DFT results

Pd5TlAs (P4/mmm) by phonons alone in r2SCAN, at 300 K → mean free path of electrons at 300 K in r2SCAN 26.6 nm
Ca7Si16O39 (P-3) by an optimally tuned hybrid → calculated band gap 9.11 eV
AgZn2AlO4 (I-42m, #121), (102) surface plane by DFT (r2SCAN) → surface energy 1.24 J/m²
Ca2Bi2TiTa2O12 (Pc) by DFT (r2SCAN) → bulk modulus 94 GPa